## Sr2CaWO6 (010) surface (P2_1/c, No. 14)
r2SCAN+rVV10 results
remark: perhaps lowered by a distortion
surface energy: 1.30 J/m²

## L12 PtCu3 (221) surface
r²SCAN results
surface energy: 1.82 J/m²

## K2TiS3 (311) surface (Cmcm, No. 63)
r2SCAN+rVV10 results
surface energy: 0.35 J/m²

## Ga7RhO12 (01-1) surface (P-1, No. 2)
r²SCAN results
surface energy: 1.03 J/m²

## orthorhombic CaZrO3 (014) surface
r²SCAN results
surface energy: 1.44 J/m²

## BaHf6N9 (001) surface (P-1, No. 2)
r²SCAN results
remark: may be polar
surface energy: 0.97 J/m²

## Ni4Al3Ge (321) surface (Im-3m, No. 229), nonmagnetic calculation
r²SCAN results
surface energy: 1.62 J/m²

## ScTa3C3 (001) surface (Cmcm, No. 63)
PBEsol results
surface energy: 2.01 J/m²